Cs3Pt2Ge2Br (Pmmn) was studied in r2SCAN+rVV10, where its net magnetic moment μ equals 0.0 μB/atom. Ba3HgTe2F4 (I-4m2) was studied in HSE06 with spin-orbit coupling, where its HSE06 single-axis weight of the spin polarisation at the bottom of the conduction band equals 50 %, its HSE06 spin splitting at the conduction band minimum equals 10 meV, its HSE06+SOC band gap equals 1.84 eV, its VBM spin splitting (HSE06) equals 5 meV, its Rashba parameter at the conduction band minimum (HSE06) equals 0.39 eV Å and its α_R (VBM, HSE06) equals 0.23 eV Å.